Q: What does GW (G0W0@r2SCAN) give for rhombohedral SiAsSe3 in R-3, rhombohedral?
A: The theoretical minimum direct energy gap is 2.18 eV, the Z_VBM is 0.77, the Z_CBM is 0.78, the theoretical band-gap energy (incl. SOC) is 2.01 eV and the theoretical smallest direct gap including spin–orbit coupling (SOC) is 2.14 eV.

Task: estimate the DFT-HSE06 result for triclinic Fe8O9 in P-1, triclinic.
Answer: theoretical minimum direct energy gap 1.83 eV